DFT results

formula; case; method; remark; nearest-neighbour Mn–C distance, charge state 0 [Å]
3C-silicon carbide; manganese interstitial (Mn_i); DD-RSH-CAM; this charge state isn't settled; 1.96